DFT results

| crystal | space group | theory | direct absorption onset at α = 1 μm⁻¹ [eV] | theoretical optical absorption onset relative to E_g [eV] | direct absorption onset at α = 10 μm⁻¹ [eV] | α_dir(589 nm) [per μm] | theoretical maximum power conversion efficiency of a 0.5 μm thick solar cell from direct absorption [%] |
|---|---|---|---|---|---|---|---|
| ordered Cs₀.₅Na₀.₅BeF₃ | C2/c, #15 | r²SCAN shifted to the HSE06 gap | 9.34 | 0.26 | 10.42 | 0.00 | 0.0 |
| Co1 F4 Zn1 | P2₁/c, #14 | r²SCAN+U shifted to the HSE06 gap | 6.08 | 1.36 | 7.02 | 0.00 | 0.0 |
| Ba1 Co1 La1 O4 | P2₁2₁2₁, #19 | r²SCAN+U shifted to the HSE06 gap | 3.22 | 0.05 | 3.90 | 0.00 | 2.6 |
| C₈H₁₂Br₂O | P1̄, #2 | r²SCAN+rVV10 shifted to the HSE06 gap | 5.92 | 0.05 | 6.11 | 0.00 | 0.0 |
| MgAl₂(AsO₄)₂(OH)₂·8H₂O | P1̄, #2 | r²SCAN shifted to the HSE06 gap | 6.87 | 0.57 | 7.40 | 0.00 | 0.0 |
| C₉H₇BrCl₃N₃ | P2₁, #4 | r²SCAN+rVV10 shifted to the HSE06 gap | 3.36 | 0.27 | 3.51 | 0.00 | 1.9 |
| Ba2Mg7F18 | P-1 | r²SCAN shifted to the HSE06 gap | 9.70 | 0.07 | 10.31 | 0.00 | 0.0 |
| Ge1 La3 Li1 S7 | P6₃, #173 | r²SCAN shifted to the HSE06 gap | 3.31 | 0.47 | 3.52 | 0.00 | 2.4 |
| As2 Cu1 Mg1 O7 | P2₁/c, #14 | r²SCAN shifted to the HSE06 gap | 4.32 | 0.01 | 4.61 | 0.00 | 0.0 |
| O6 P4 | P2₁/m, #11 | r²SCAN+rVV10 shifted to the HSE06 gap | 4.88 | 0.06 | 4.99 | 0.00 | 0.0 |
| (C₃H₆O)(Br₂) | C2/c, #15 | r²SCAN+rVV10 shifted to the HSE06 gap | 3.69 | 0.05 | 3.69 | 0.00 | 0.6 |
| C₁₂H₉CdCl₂N₃ | P1̄, #2 | r²SCAN+rVV10 shifted to the HSE06 gap | 3.43 | 0.00 | 3.44 | 0.00 | 1.6 |
| Br6 Cd1 Te1 | C2/m, #12 | r²SCAN+rVV10 shifted to the HSE06 gap | 2.87 | 0.20 | 2.91 | 0.00 | 5.6 |
| F12 Fe1 H3 K4 Na2 | P2, #3 | r²SCAN+U shifted to the HSE06 gap | 6.43 | 1.13 | 6.67 | 0.00 | 0.0 |
| C₁₃H₁₃BrO₃ | Cc, #9 | r²SCAN+rVV10 shifted to the HSE06 gap | 4.99 | 0.01 | 5.05 | 0.00 | 0.0 |
| Ag1 H3 I1 N1 | P2₁/m, #11 | r²SCAN+rVV10 shifted to the HSE06 gap | 3.59 | 0.42 | 4.44 | 0.00 | 1.1 |